hydroxyl-covered m-HfO2(-111) with terminal OH at 2.3/nm², bridging OH at 2.3/nm² and H2O at 2.3/nm², surface O atom (bonded to 2 H and Hf; donating an H bond to Cl; 0.2 Å above the adsorbate-free surface's top heavy atom; one of 2 alike) beside reacted SiCl4 (split into Cl3Si (on Hf and O) and Cl (with no bond to the surface)), surface concentration Γ = 0.76 nm⁻² by r²SCAN on r²SCAN+rVV10 geometries (remark: other products may be lower) -> atoms-in-molecules (AIM) charge on O in the ground state -1.33 e, net Bader charge of the core-ionized oxygen atom, core-hole charge included -0.84 e, spread of the O 1s initial-state shifts across like atoms (highest minus lowest) 0.07 eV
sapphire (Al2O3), complex formed by a lanthanum-on-aluminum substitution and an oxygen interstitial (La_Al–O_i), charge 0, atom: O with 1 O at 1.44 Å, 2 Al at 1.83 to 1.97 Å and 1 La at 2.51 Å, bonded to the defect's own O by r2SCAN meta-GGA -> QTAIM atomic charge of O in the ground state -0.90 e, Bader charge difference Δq of O (defective minus pristine crystal) 0.77 e
cubic Ta (#229), O interstitial at the (112) CTB, after in-plane rigid-body translation from the ideal configuration by r2SCAN meta-GGA -> QTAIM charge of O at the energetically most favorable site in the fault -1.41 e, d_NN(O), lowest-energy fault site 2.006 angstrom, Bader charge of O far from the fault -1.40 e, nearest-neighbor distance of O far from the fault 1.962 angstrom, relaxation volume Ω_rel in the bulk-like region distant from the fault 8.0 Å3
a-InGaZnO4 with OH coverage of 6.9 nm⁻², surface O atom (bonded to Ga and In, and to Sn of the adsorbate; 0.4 Å below the adsorbate-free surface's top heavy atom) beside the adsorbed product of the step O-Sn(iPr)(NMe2)2* + H2O → O-Sn(iPr)(NMe2)(OH)* + HNMe2 (earlier: Sn(iPr)(NMe2)3 binds at O-H and loses NMe2 as HNMe2), surface concentration Γ = 0.86 nm⁻² by r²SCAN on r²SCAN+rVV10 geometries (remark: one small patch, and a learned potential made the glass; the surface is metastable, as it has a lower form; the product may have lower forms) -> atoms-in-molecules (AIM) charge on O in the ground state -1.28 e, net Bader charge of the core-ionized oxygen atom, core-hole charge included -0.79 e
zircon-type HfO4Si, complex formed by a lanthanum-on-hafnium substitution and a phosphorus-on-silicon substitution (LaHf–PSi), net charge -2 e by r2SCAN meta-GGA -> net Bader charge of one oxygen atom located 0.5 Å from the centre of the defect -1.47 e, net Bader charge of one oxygen atom located 2.2 Å from the centre of the defect -1.47 e, net Bader charge of one oxygen atom located 2.4 Å from the centre of the defect -1.46 e, Bader charge of one O atom 2.7 Å from the defect center (lower value of the 2 types at that distance) -1.50 e, Bader charge of one O atom 2.7 Å from the defect center (higher value of the 2 types at that distance) -1.21 e, net Bader charge of one oxygen atom located 2.9 Å from the centre of the defect -1.44 e
amorphous SiO2 (OSiMe3: 2.1 nm⁻², OH: 2.1 nm⁻²), O atom (in C4H8O; bonded to C, and to Si of the surface) of reacted butanal (turned into C5H11O (with CH3 from the slab, on Si)), surface concentration Γ = 0.69 nm⁻² by r²SCAN on r²SCAN+rVV10 geometries (remark: one small patch, and a learned potential made the glass; the surface is metastable, as it has a lower form; other products may be lower) -> atoms-in-molecules (AIM) charge on O in the ground state -1.40 e, net Bader charge of the core-ionized oxygen atom, core-hole charge included -0.80 e, Bader electrons gained by the adsorbate upon core-hole creation (overestimates the charge transfer) 0.34
rock-salt MgO, complex formed by a sodium-on-magnesium substitution and an oxygen vacancy (NaMg–VO), charge -1, atom: O with 5 Mg at 2.01 to 2.09 Å and 1 Na at 2.24 Å, 2.2 Å from the defect by r2SCAN meta-GGA (remark: leaves out electrons in basins with no nucleus) -> QTAIM atomic charge of O in the ground state -1.66 e, Bader charge difference Δq of O (defective minus pristine crystal) 0.01 e
Si(100)-(2×1), with one OH and one H on each dimer, and every OH on the same side of the row, O atom (in a molecule with no bond to the surface; bonded to C; accepting an H bond from O) of intact adsorbed CF3COOH, coverage 0.85 per nm² by r²SCAN on r²SCAN+rVV10 geometries (remark: the surface is metastable, as it has a lower form; at best metastable, as a reacted form is lower; less sure, as electrons probably drifted into a level that the hole pulls down) -> net Bader charge of the core-ionized oxygen atom, core-hole charge included -0.69 e, Bader electrons gained by the adsorbate upon core-hole creation (overestimates the charge transfer) 0.10
fluorinated (111)-oriented bixbyite Y2O3 surface with 3.1 μ-F per nm², O atom (in C2H3O2; bonded to C, and to Y of the surface) of reacted acetic acid (split into C2H3O2 (on Y) and H (on O)), surface concentration Γ = 0.52 nm⁻² by r²SCAN on r²SCAN+rVV10 geometries (remark: other products may be lower) -> atoms-in-molecules (AIM) charge on O in the ground state -1.27 e, net Bader charge of the core-ionized oxygen atom, core-hole charge included -0.72 e, Bader electrons gained by the adsorbate upon core-hole creation (overestimates the charge transfer) 0.15
a-Ta2O5 with OH coverage of 4.7 nm⁻², O atom (in C7H12HfNO; bonded to H and Hf, and to Ta of the surface) of the adsorbed product of the step O-Hf(C5H5)(NMe2)2* + H2O → O-Hf(C5H5)(NMe2)(OH)* + HNMe2 (earlier: HfCp(NMe2)3 binds at O-H and loses NMe2 as HNMe2), surface concentration Γ = 0.79 nm⁻² by r²SCAN on r²SCAN+rVV10 geometries (remark: one small patch, and a learned potential made the glass; the surface is metastable, as it has a lower form; the product may have lower forms) -> atoms-in-molecules (AIM) charge on O in the ground state -1.33 e, net Bader charge of the core-ionized oxygen atom, core-hole charge included -0.85 e, Bader electrons gained by the adsorbate upon core-hole creation (overestimates the charge transfer) 0.24
hydroxylated h-La2O3(0001) with 10.0 OH nm⁻², surface O atom (bonded to H and 2 La, and to Zn of the adsorbate; level with the adsorbate-free surface's top heavy atom; one of 3 alike) beside the adsorbed product of the step O-H* + ZnEt2 → O-ZnEt* + C2H6, surface concentration Γ = 0.83 nm⁻² by r²SCAN on r²SCAN+rVV10 geometries (remark: one of several forms of this termination; the surface is metastable, as it has a lower form; the product may have lower forms; a little less sure, as it converged slowly) -> net Bader charge of the core-ionized oxygen atom, core-hole charge included -0.83 e
clean (110) surface of tungsten, O atom (bonded to H and O, and to W of the surface) of intact adsorbed H2O2, surface concentration Γ = 0.88 nm⁻² by r²SCAN on r²SCAN+rVV10 geometries (remark: at best metastable, as a reacted form is lower) -> atoms-in-molecules (AIM) charge on O in the ground state -0.77 e, net Bader charge of the core-ionized oxygen atom, core-hole charge included -0.66 e, Bader electrons gained by the adsorbate upon core-hole creation (overestimates the charge transfer) 0.83
(0001)-oriented wurtzite-phase ZnO, surface-hydroxylated to 5.6 bridging OH groups/nm², surface O atom (bonded to H and 2 Zn; accepting an H bond from O; 0.2 Å above the adsorbate-free surface's top heavy atom) beside the adsorbed product of the step O-H* + In(NMe2)3 → O-In(NMe2)2* + HNMe2, surface concentration Γ = 0.92 nm⁻² by r²SCAN on r²SCAN+rVV10 geometries (remark: the slab has an unscreened polarization field; the product may have lower forms) -> atoms-in-molecules (AIM) charge on O in the ground state -1.28 e
hydroxylated monoclinic ZrO2(001) surface (7.5 bridging OH/nm²), O atom (in C9H21O3Ti; bonded to C and Ti; one of 2 alike) of the adsorbed product of the step O-H* + Ti(OiPr)4 → O-Ti(OiPr)3* + iPrOH, surface concentration Γ = 0.93 nm⁻² by r²SCAN on r²SCAN+rVV10 geometries (remark: the product may have lower forms) -> atoms-in-molecules (AIM) charge on O in the ground state -1.16 e, net Bader charge of the core-ionized oxygen atom, core-hole charge included -0.71 e, Bader electrons gained by the adsorbate upon core-hole creation (overestimates the charge transfer) 0.21, spread of the O 1s initial-state shifts across like atoms (highest minus lowest) 0.11 eV
cuprite (Cu2O), complex formed by a sodium-on-copper substitution and a sodium-on-copper substitution (NaCu–NaCu), charge 0, atom: O with 3 Cu at 1.83 to 1.86 Å and 2 Na at 2.20 to 2.41 Å, 1.8 Å from the defect by r2SCAN meta-GGA -> QTAIM atomic charge of O in the ground state -1.16 e, Bader charge difference Δq of O (defective minus pristine crystal) -0.06 e
ordered Hf0.5Zr0.5O2 (#7), complex formed by a strontium-on-hafnium substitution and a hydrogen interstitial defect (Sr_Hf–H_i), polar orthorhombic phase, Hf and Zr in alternate (001) planes, charge -1, atom: O with 1 H at 0.97 Å, 1 Hf at 2.10 Å, 1 Zr at 2.26 Å and 1 Sr at 2.43 Å, 1.0 Å from the defect by r2SCAN meta-GGA -> QTAIM atomic charge of O in the ground state -1.36 e, Bader charge difference Δq of O (defective minus pristine crystal) -0.04 e
AlN(0001), with three F for every four top Al atoms, O atom (bonded to C) of intact adsorbed CO, coverage 1.00 per nm² by r²SCAN on r²SCAN+rVV10 geometries (remark: the slab has an unscreened polarization field; a bond of the surface opens) -> atoms-in-molecules (AIM) charge on O in the ground state -1.02 e
clean (110) surface of molybdenum, O atom (in C11H10Co2O5; bonded to C) of the adsorbed product of the step CCTBA → CO* + C11H10Co2O5* (CCTBA dissociates at its Co-C bond), surface concentration Γ = 0.89 nm⁻² by r²SCAN on r²SCAN+rVV10 geometries (remark: the product may have lower forms) -> atoms-in-molecules (AIM) charge on O in the ground state -1.15 e
tetragonal O3SrTi (#140), complex formed by a lanthanum-on-strontium substitution and an oxygen vacancy (LaSr–VO), +3 charge state, O site with O–Ti 1.96 Å ×2 and O–Sr 2.67–2.85 Å ×4 by r2SCAN meta-GGA -> average net Bader charge of 2 oxygen atoms at a distance of 2.1 Å from the defect centre -1.31 e, average net Bader charge of 2 oxygen atoms at a distance of 2.2 Å from the defect centre -1.32 e, average net Bader charge of 2 titanium atoms at a distance of 2.5 Å from the defect centre 2.21 e, net Bader charge of one strontium atom located 3.1 Å from the centre of the defect 1.63 e, net Bader charge of one strontium atom located 3.2 Å from the centre of the defect 1.63 e, average net Bader charge of 3 oxygen atoms at a distance of 3.5 Å from the defect centre -1.31 e
bare, unpassivated (101) surface of the anatase polymorph of TiO2, O atom (bonded to H and C; donating an H bond to O) of intact adsorbed hexafluoroacetylacetone (enol), surface concentration Γ = 0.86 nm⁻² by r²SCAN on r²SCAN+rVV10 geometries (remark: at best metastable, as a reacted form is lower) -> atoms-in-molecules (AIM) charge on O in the ground state -1.19 e, net Bader charge of the core-ionized oxygen atom, core-hole charge included -0.74 e, Bader electrons gained by the adsorbate upon core-hole creation (overestimates the charge transfer) 0.24
alpha-BeO, complex formed by a fluorine-on-oxygen substitution and a fluorine-on-oxygen substitution (FO–FO), net charge 0 e by r2SCAN meta-GGA (remark: leaves out electrons in basins with no nucleus) -> net Bader charge of one oxygen atom located 3.9 Å from the centre of the defect -1.74 e, net Bader charge of one beryllium atom located 3.9 Å from the centre of the defect 1.71 e, net Bader charge of one oxygen atom located 4.0 Å from the centre of the defect -1.71 e
rutile GeO2, complex formed by a gallium-on-germanium substitution and a hydrogen interstitial defect (Ga_Ge–H_i), charge 0, atom: O with 1 H at 0.99 Å, 2 Ge at 1.98 to 2.01 Å and 1 Ga at 2.06 Å, 1.0 Å from the defect by r2SCAN meta-GGA -> QTAIM atomic charge of O in the ground state -1.30 e, Bader charge difference Δq of O (defective minus pristine crystal) -0.01 e
pristine β-Si3N4(10-10), O atom (bonded to C, and to Si of the surface) of intact adsorbed acetic acid, surface concentration Γ = 0.76 nm⁻² by r²SCAN on r²SCAN+rVV10 geometries (remark: at best metastable, as a reacted form is lower; a bond of the surface opens) -> atoms-in-molecules (AIM) charge on O in the ground state -1.34 e, net Bader charge of the core-ionized oxygen atom, core-hole charge included -0.78 e, Bader electrons gained by the adsorbate upon core-hole creation (overestimates the charge transfer) 0.26
additional O atom in a-Ta50Si20N30, one cell, ground-state site, nearby Ta at 2.14, 2.17, 2.18 and 2.19 Å by r2SCAN meta-GGA (remark: a most stable site has a host atom moved to another place, and a lower one may have been missed; a learned potential made the glass) -> Bader atomic charge q(O) -1.35 e, estimated partial volume per O atom 0.4 Å3, max. host atom displacement (N moves most) 3.99 angstrom
amorphous HfO2 between TaN(001) electrodes with 4.8 more O per nm², O atom (bonded to 1 Ta at 1.99 Å and 2 Hf at 2.11 to 2.34 Å; 2.6 Å from the defect's centre; 1.9 Å into the amorphous HfO2 from the electrode's outer plane) at O on N's site (0.9 Å outside the electrode's outer plane) in a stack by r2SCAN meta-GGA (remark: one small model of the interface; the stack has a lower, rebuilt form) -> oxygen net charge from Bader partitioning of the ground-state density -1.32 e, occupancy gain of the atom carrying the core hole (states within about ±1 eV of E_F) -0.01
β-Ga2O3 (#12), rhenium-on-gallium substitution (ReGa), charge +4, on the Ga site with 4 O at 1.84 to 1.87 Å, atom: O with 1 Re at 1.74 Å, 1.7 Å from the defect by r2SCAN meta-GGA -> QTAIM atomic charge of O in the ground state -0.91 e, Bader charge difference Δq of O (defective minus pristine crystal) 0.40 e
amorphous HfO2 between W(110) electrodes with 6.2 more O per nm², O atom (bonded to 1 Al at 1.82 Å, 1 Hf at 2.05 Å and 1 W at 2.12 Å; bonded to the added Al; 1.3 Å outside the electrode's outer plane) at Al on W's site (in the electrode's outer plane) in a stack by r2SCAN meta-GGA (remark: one small model of the interface; the stack has a lower, rebuilt form) -> oxygen net charge from Bader partitioning of the ground-state density -1.46 e
clean (111) surface of aluminum, O atom (in O3Ru; bonded to Ru) of reacted RuO4 (split into O3Ru (on Al) and O (on Al)), surface concentration Γ = 0.91 nm⁻² by r²SCAN on r²SCAN+rVV10 geometries (remark: other products may be lower) -> atoms-in-molecules (AIM) charge on O in the ground state -0.67 e, net Bader charge of the core-ionized oxygen atom, core-hole charge included -0.54 e, Bader electrons gained by the adsorbate upon core-hole creation (overestimates the charge transfer) 0.91
(OH + H)/Si0.5Ge0.5(100) (Si–OH and Ge–H on each dimer, alternate sides of the row), surface O atom (bonded to H and Si, and to B of the adsorbate; level with the adsorbate-free surface's top heavy atom) beside intact adsorbed BF3, surface concentration Γ = 0.82 nm⁻² by r²SCAN on r²SCAN+rVV10 geometries (remark: one random arrangement of the alloy) -> atoms-in-molecules (AIM) charge on O in the ground state -1.49 e, net Bader charge of the core-ionized oxygen atom, core-hole charge included -0.95 e